DFT results

## cubic Sr4TeS3 [Pm-3m]
r2SCAN results
compression modulus: 46 GPa

## monoclinic BiSbTe3 [P2/m]
PET-OMat-S+D3(BJ) (machine-learned potential) results
compression modulus: 36 GPa

## orthorhombic Na9SbP2 [Immm]
revPBE+D3 results
compression modulus: 20 GPa

## cubic zinc sulfide
r2SCAN+D3(BJ) results
compression modulus: 83 GPa
experimental value: bulk modulus = 78 GPa (cubic, polycrystal, 293 K, isotropic average from single-crystal data)

## Ca3MgSe4 [Pm-3m]
r2SCAN results
compression modulus: 54 GPa

## monoclinic Al6P3SbAs2 [C2]
PBE results
compression modulus: 70 GPa

## monoclinic lanthanum niobate
SevenNet-0 (machine-learned potential) results
remark: doubtful: this method may have relaxed the cell to another structure than the given one
compression modulus: 106 GPa
experimental value: bulk modulus = 111 GPa

## Mg3CdO4 [Pm-3m]
PBEsol results
compression modulus: 155 GPa

## TiTa7Al2C6 [P3m1]
PET-OMat-S (machine-learned potential) results
compression modulus: 221 GPa

## cubic calcium magnesium silicide [F-43m]
LDA results
compression modulus: 48 GPa

## KGdOSe [R3m]
SevenNet-l3i5 (machine-learned potential) results
compression modulus: 44 GPa

## orthorhombic Pb3HgSeTe3 [Amm2]
PBEsol results
compression modulus: 31 GPa

## rock-salt NaF [Fm-3m]
PBEsol results
compression modulus: 50 GPa
experimental value: bulk modulus = 46.5 GPa (rocksalt, 293 K)

## monoclinic Ga6Al2AsP5Sb2 [Pm]
PET-OMAD-S (machine-learned potential) results
compression modulus: 68 GPa

## orthorhombic WMo2VS8 [Pmm2]
GFN1-xTB (tight binding) results
remark: doubtful: it relaxed to a cell whose proportions differ from the given one's by over 8%
compression modulus: 51 GPa

## monoclinic Ti5NbN6 [C2/m]
PET-OMAD-S (machine-learned potential) results
compression modulus: 274 GPa

## orthorhombic OsRuB4 [Pmm2]
PET-OMat-S (machine-learned potential) results
compression modulus: 286 GPa

## GaAlP2 [R3m]
PBE results
compression modulus: 80 GPa

## zinc-blende CdTe [F-43m]
PBE results
compression modulus: 35 GPa
experimental value: bulk modulus = 42.1 GPa

## tetragonal Cd3PbS2Se2 [I4/mmm]
PBEsol results
compression modulus: 70 GPa

## Sr4Ca4SnGe3 [Pm]
PET-OMat-S (machine-learned potential) results
compression modulus: 30 GPa

## AgAu [P4/mmm]
PET-OMat-S (machine-learned potential) results
compression modulus: 109 GPa

## trigonal Cd2AsI [P3m1]
PBE+D3(BJ) results
compression modulus: 27 GPa

## rhombohedral Sc3AlO6 [R3]
PBEsol results
compression modulus: 194 GPa

## rhombohedral Na2TaNbO6 [R3]
PBE results
compression modulus: 79 GPa

## monoclinic Fe3Ni2Au3 [P2/m]
PET-OMat-S (machine-learned potential) results
compression modulus: 143 GPa

## monoclinic Ga5AlP2NAs3 [Pm]
PBEsol results
compression modulus: 82 GPa

## monoclinic SnGe2Si5 [Pm]
GFN1-xTB (tight binding) results
compression modulus: 78 GPa

## trigonal Si6SnC5 [P31m]
PBEsol results
compression modulus: 157 GPa

## trigonal GeSi3 [P3m1]
GFN1-xTB (tight binding) results
compression modulus: 81 GPa

## tetragonal LaCuCoGe2 [I-4m2]
PET-OMat-S (machine-learned potential) results
compression modulus: 98 GPa

## triclinic KNa3Ba2Sn2O8 [P1]
MACE-MPA-0 (machine-learned potential) results
compression modulus: 50 GPa